Calculated properties

r²SCAN ΔSCF on r²SCAN+rVV10 geometries run on pristine Cu(111), surface Cu atom (bonded to 9 Cu, and to C of the adsorbate; 0.4 Å above the adsorbate-free surface's top heavy atom) beside intact adsorbed 1,3-dimethylimidazol-2-ylidene, surface concentration Γ = 1.14 nm⁻² (remark: its lab check passed, but had no case like this) finished: Cu 2p3/2 binding energy (referenced to the Fermi level, calibrated to one measured line) = 932.80 eV, ΔEB(Cu 2p3/2) relative to the substrate line = 0.00 eV, Cu 2p3/2 CLS in the initial-state approximation, relative to the substrate peak = 0.24 eV, final-state (screening) contribution to the Cu 2p3/2 binding energy shift from the substrate line = -0.24 eV
r²SCAN+rVV10 run on non-crystalline Al2SiO5, one H2O molecule, energetically preferred site in one glass model, centered 2.23 Å from the nearest atom of the unperturbed network, closest approach H–O at 1.61 Å, guest at rest (remark: a learned potential made the glass; bonds of the glass change; for the intact gas, which may also react with the glass) finished: 7th largest harmonic wavenumber of the guest species with the host immobilized = 430 cm⁻¹, 8th largest harmonic wavenumber of the guest species with the host immobilized = 250 cm⁻¹, 9th largest harmonic wavenumber of the guest species with the host immobilized = 190 cm⁻¹
a collision-limit estimate on r²SCAN-D4//PBE0-D3(BJ) run on gas-phase reaction WOCl4(OMe2) → WOCl4 + Me2O (remark: not checked against measurements) finished: log10 of an upper bound on the high-pressure rate constant in s⁻¹ at 200 °C = 11.3, log10 of an upper bound on the high-pressure rate constant in s⁻¹ at 300 °C = 12.4
rev-vdW-DF2 run on RhCl(PF3)2 adsorbed on Rh(111) precovered with 5.7 NH per nm², 1.57 nm² cell finished: Bader charge on the adsorbate (net) = -0.58 e, adsorbate-induced work function change = 0.80 eV, maximum harmonic vibrational wavenumber of the adsorbate = 814 cm⁻¹
LAK on r²SCAN geometries run on amorphous phase of In-Ga-Zn-O with 1:2:1 cation stoichiometry, O atom (bonded to 3 In and 1 Ga; 3.33 Å from the defect) at interstitial H (charge -1; as a hydroxyl; nearest metals In at 2.6 Å, Ga at 2.6 Å, In at 2.6 Å, Ga at 2.9 Å and Ga at 3.3 Å) (remark: such values missed their lab check; a learned potential made the glass; metals trap two of the electrons, and in HSE06 such forms are almost never as stable as charge +1; includes a lasting rearrangement of the glass) finished: NQCC C_Q for ¹⁷O = 3.67 MHz
r²SCAN+rVV10 with HSE06 band edges run on 2H-molybdenum diselenide, Si at an interstitial site (Si_i) (remark: a lower state may be missing) finished: highest stable charge q = 2 e, lowest value of q among the stable charge states = -2 e
harmonic transition-state theory on rev-vdW-DF2 run on the reaction AlH(CH3)2* → Al(CH3)2* + H* on Al-terminated θ-CuAl2(001) precovered with 2.2 acac per nm², 1.83 nm² cell, acac: acetylacetonate (remark: this method missed its lab check on clean surfaces' barriers; the layer has a lower arrangement that the search missed; the surface itself rearranges; counts from the reactant's rearranged layer) finished: log10 of the reactive sticking coefficient at 300 °C, neglecting site blocking by the layer = 0.0
optB88-vdW//rev-vdW-DF2 run on HCOOH* + Cl* -> HCOO* + HCl* on Mo (111) (remark: the same calculation in rev-vdW-DF2 missed its lab check; freeing the products takes more than this barrier; no saddle, and the path may rise further; a reactant or product has no intact minimum) finished: activation energy along the proposed path, from separately adsorbed reactants = 1.10 eV
PBEsol + Landauer transport run on the fcc Cu(111) / 3 atomic planes of N-terminated rock-salt TiN(111) / fcc Cu(111) junction, listed from the bottom up, matched at 13:9:13 surface cells, strained by up to 1%, each crystal's close-packed rows turned from the last one's by 14° then 14°, the two leads aligned (remark: the same calculation in r2SCAN missed its lab check on sharp joins of pure metals; an idealized interface) finished: ASR (area-specific resistance) = 1.83 fΩ m², mean electron reflection probability = 67.1 %, areal Landauer conductance = 0.3664 ×10¹⁵ S/m²
DD-PBE0 on HSE06 geometries run on α-quartz SiO2 [P3221], Au on Si's site, charge 0, spin 1/2, about C1 symmetry, nucleus: Si with 4 O at 1.60 to 1.65 Å, 1.65 Å from the atom with the most spin (remark: the isotropic part lacks core polarization) finished: isotropic hyperfine interaction with the ²⁹Si nucleus = 19.2 MHz, anisotropic ²⁹Si hyperfine constant b (A∥ = a + 2b) = -0.40 MHz
r²SCAN run on amorphous In-Ga-Zn oxide (In:Ga:Zn = 5:1:6), O vacancy (charge +1; the missing O was bonded to 2 In and 2 Zn; nearest metals In at 1.7 Å, In at 2.1 Å, Zn at 2.4 Å, Zn at 2.7 Å and Zn at 2.9 Å) (remark: not checked against measurements; a learned potential made the glass; it may ionize in a larger cell; this form is never the stable one in HSE06) finished: standard deviation σ of the entire In, Ga and H hyperfine pattern in ESR = 330.0 mT, RMS field spread σB of the whole In, Ga and H EPR hyperfine pattern about its center of gravity (largest single-nucleus contribution excluded) = 76.4 mT, spin participation ratio (as a fraction of a cell of about 160 atoms) = 0.060
HISS run on gallium(III) nitride, Ge incorporated on the N sublattice (Ge_N), overall spin moment 3 μB when the defect charge is +2, 2 μB when it is +1, metastable arrangement when it is +1 finished: generalized coordinate change ΔQ, charge states +2/+1 = 1.83 amu^½ Å, largest single-atom relaxation between charge states +2 and +1 = 0.11 Å